monoclinic Sn2Ge2SeS2Te (Pm, #6) (Pm order with 22% unlike pairs) was studied in GGA-PBEsol, where its total energy minus that of the Pm configuration in which 67% of pairs are unlike equals -2.358 meV atom⁻¹.